AlIn6P5Sb2 (space group R3m), (0001) plane strained biaxially by +2.4%, remaining dimensions unchanged
functional: HSE
computed VBM–CBM gap: 0.00 eV